## a-SiO2 surface at a coverage of 4.1 OH/nm², band of the Hf-N stretch of N bonded to two C and Hf (mixed with the rock of CH3 bonded to C; 2 modes per cell) at the reacting site after the step O-H* + O-Hf(NEtMe)3* → (O)2Hf(NEtMe)2* + HNEtMe (earlier: Hf(NEtMe)4 binds at O-H and loses NEtMe as HNEtMe), lateral cell size 1.5 nm²
rev-vdW-DF2 results
remark: such values missed their lab check in r2SCAN+rVV10; one small patch, and a learned potential made the glass; the product may have lower forms
harmonic wavenumber (intensity-weighted mean): 567 cm-1